First-principles data

aqueous [Ca(C6H4O2)(OH)(H2O)5]⁻, distorted dodecahedral, singlet, ligand bound by 2 phenolic O; ligand, in any protonation state: catecholate / B3LYP-D4/C-PCM with no outer waters / max. harmonic vib. freq.: 3825 cm⁻¹
[Zr(C2O4)2(OH)(H2O)3]⁻(aq), dodecahedral, singlet, ligand bound by 4 carboxyl O; ligand, in any protonation state: oxalate / B3LYP-D4/C-PCM with no outer waters / max. harmonic vib. freq.: 3827 cm⁻¹
[MoO(C5H7O2)(OH)2(H2O)]⁰(aq), distorted octahedral, doublet, ligand bound by 2 carbonyl O; ligand, in any protonation state: acetylacetonate / B3LYP-D4/C-PCM with no outer waters / max. harmonic vib. freq.: 3835 cm⁻¹
[Fe(CH2N5)(OH)(H2O)4]⁰(aq), octahedral, quintet, ligand bound by 1 ring N; ligand, in any protonation state: 5-aminotetrazolate / B3LYP-D4/C-PCM with no outer waters / max. harmonic vib. freq.: 3836 cm⁻¹
[MgBr(H2O)5]⁺ in aqueous solution, geometry: octahedral, multiplicity: 1 / B3LYP-D4/C-PCM with no outer waters / max. harmonic vib. freq.: 3837 cm⁻¹
aqueous [VCl5(H2O)]⁻, octahedral, doublet / B3LYP-D4/C-PCM with no outer waters / max. harmonic vib. freq.: 3804 cm⁻¹
[Fe(C6H6O7)(H2O)3]⁰(aq), octahedral, quintet, ligand bound by 1 alcohol OH and 2 carboxyl O, protonated at carboxyl O and coordinated alcohol O; ligand, in any protonation state: citrate / B3LYP-D4/C-PCM with no outer waters / max. harmonic vib. freq.: 3834 cm⁻¹
[Sn(C2H7NO)(OH)(H2O)]⁺ in aqueous solution, distorted seesaw, singlet, ligand bound by 1 alcohol OH and 1 amine N, protonated at coordinated alcohol O; ligand, in any protonation state: ethanolamine / B3LYP-D4/C-PCM with no outer waters / max. harmonic vib. freq.: 3821 cm⁻¹
[TaO(C6H4O2)(OH)3]2− in water, octahedral, singlet, ligand bound by 2 phenolic O; ligand, in any protonation state: catecholate / B3LYP-D4/C-PCM with no outer waters / max. harmonic vib. freq.: 3824 cm⁻¹
aqueous species Zr(C2H4NO2)(OH)(H2O)4²⁺, pentagonal bipyramidal, singlet, ligand bound by 1 O on N and 1 carbonyl O, protonated at amide N; ligand, in any protonation state: acetohydroxamate / B3LYP-D4/C-PCM with no outer waters / max. harmonic vib. freq.: 3857 cm⁻¹
aqueous species Ir(C2H7NO)(H2O)4³⁺, octahedral, singlet, ligand bound by 1 alcohol OH and 1 amine N, protonated at coordinated alcohol O; ligand, in any protonation state: ethanolamine / B3LYP-D4/C-PCM with no outer waters / max. harmonic vib. freq.: 3776 cm⁻¹
aqueous [TeO(C2O4)(OH)4]²⁻, octahedral, singlet, ligand bound by 1 carboxyl O; ligand, in any protonation state: oxalate / B3LYP-D4/C-PCM with no outer waters / max. harmonic vib. freq.: 3741 cm⁻¹